Computed values

PBEsol (partly with r²SCAN force constants) + T-matrix and Boltzmann transport predicts that the gold interstitial in 3C-SiC (1E20 defects/cc, defect charge +1, free-carrier scattering off) (remark: the same calculation in r2SCAN missed its lab check on dopants that give free carriers; the defect's scattering is probably a little low; from a small supercell, whose images affect the defect strongly) has a lattice thermal conductivity κL at 300 K with the defect modeled as a massless force-constant perturbation of 241 W m-1 K-1.
ωB97M-V without VV10//ωB97X-D3(BJ) predicts that gaseous ZrH3(SH) (name: trihydrido(sulfanyl)zirconium) (remark: not checked against measurements) has a mean static electronic polarizability volume α′ of 10.6 Å3.
r²SCAN-D4//ωB97X-D3(BJ) gives the gas-phase dissociative ionization e⁻ + ZnMe(OMe) → ZnMe + OCH3⁺ (rearranged) + 2 e⁻ (remark: not checked against measurements) a reaction threshold energy from thermochemistry at 0 K of 10.95 eV.
HSE06 on r²SCAN geometries predicts that a Zn atom (bonded to 3 O; to 4 O without the defect; 2.48 Å from the defect) at an O vacancy holding one H (charge +1; as H on metal; the missing O was bonded to 2 In, 1 Ga and 1 Zn; nearest metals Ga at 1.8 Å, In at 2.1 Å, Zn at 2.5 Å, In at 2.5 Å and In at 3.6 Å) in In-Ga-Zn oxide (amorphous, 2:3:1 metal atomic ratio) (remark: such values missed their lab check; a learned potential made the glass) has a ⁶⁷Zn quadrupole coupling C_Q (eQV_zz/h) of 51.1 MHz.